Compound	Space group	System	Theory	Electron work function [eV]
NbZn2Ga	P4/mmm	(110) surface	r2SCAN+rVV10	4.20
CrIr3	Pm-3m	(221) surface	r²SCAN	4.81
Ti3NbAl2	P-3m1	(11-21) surface	r²SCAN	3.88
Ag2Te2Se	R-3m	(11-1) surface	r2SCAN+rVV10	5.17
Hf2Nb2C3	C2/m	(31-1) surface	GGA-PBEsol	3.88
LaScCu4	P6/mmm	(20-23) surface	r2SCAN+rVV10	3.41
L12-ordered NiPt3	-	(221) surface	r²SCAN	5.18
C16 Zr2Ni	-	(101) surface, ISPIN = 1	r2SCAN+rVV10	3.61